[r2SCAN+rVV10] CsLuZnSe3 [No. 63], elements: metals: formation energy E_f of the most favorable swap defect between two different elements = 2.14 eV
[r²SCAN] Gd3Co4Ge4 [No. 71], elements: metals: formation energy E_f of the most favorable swap defect between two different elements = 1.63 eV
[r2SCAN+rVV10] NiHfTe2 [Cmce] (remark: another defect is cheaper): formation energy E_f of the most favorable swap defect between two different elements = 2.40 eV
[r2SCAN+rVV10] NaCuMgTe2 [No. 156]: formation energy E_f of the most favorable swap defect between two different elements = 0.08 eV
[r²SCAN] La2Ge3 [No. 2] (remark: another defect is cheaper): formation energy E_f of the most favorable swap defect between two different elements = 2.36 eV
[r2SCAN+rVV10] BaZr4S8 [No. 166]: formation energy E_f of the most favorable swap defect between two different elements = 4.04 eV
[r2SCAN+rVV10] LiGaSe2 [No. 122]: formation energy E_f of the most favorable swap defect between two different elements = 1.40 eV
[r2SCAN+rVV10] CdGaSbTe [No. 160]: formation energy E_f of the most favorable swap defect between two different elements = 0.38 eV
[r²SCAN] Fe5Al6 [Immm]: formation energy E_f of the most favorable swap defect between two different elements = 0.77 eV
[r²SCAN] Y2Te5 [P4/nmm], elements: metals: formation energy E_f of the most favorable swap defect between two different elements = 2.19 eV
[r2SCAN+rVV10] Er2InSe [Cmcm]: formation energy E_f of the most favorable swap defect between two different elements = 3.65 eV
[r²SCAN] ErRh4Ge6 [I-42m]: formation energy E_f of the most favorable swap defect between two different elements = 2.37 eV